Calculated properties

Experiment gives TiO2 (anatase, I41/amd) at ambient pressure a = 3.782, c = 9.502 Å and a density of 3.9 g/cm³. According to PBEsol, anatase titania (at p = 5 GPa) has a lattice parameter a of 3.760 angstrom, a unit-cell edge length c of 9.375 angstrom, a mass density of 4.003 g/cc, an average nearest-neighbor distance of 1.917 angstrom, a minimum first-shell distance around O of 1.917 angstrom and a longest O–X distance (X = first-shell neighbor) of 1.969 angstrom.
At the LDA level, LiBaF3 (Pm-3m) shows an E$_{form}$ of -3.7 eV/atom.
At the r²SCAN level, hexagonal tantalum diboride shows an average DOS within approximately ±0.2 eV of the Fermi level of 0.333 states/eV per atom, a ⟨v$_F$⟩ of 8.967 10⁵ m/s, a direction-averaged ω$_p$ of 9.350 eV, a bare in-plane plasma frequency ω$_p$,ab of 9.206 eV, a Drude ħω_p (c-axis component) of 9.629 eV and a ρ × λ (directional average) of 5.725 10⁻¹⁶ Ω m².
At the PBEsol level, MoPt (Pmma) shows an average DOS within approximately ±0.2 eV of the Fermi level of 0.734 states/eV per atom, a ⟨v$_F$⟩ of 3.749 10⁵ m/s, a modulus of rigidity (Hill average) of 157.1 GPa, an aggregate Young's modulus Y (VRH) of 402.5 GPa, an isotropic Poisson ratio (VRH) of 0.281 and a longitudinal acoustic velocity (polycrystalline average) of 5.636 km/s.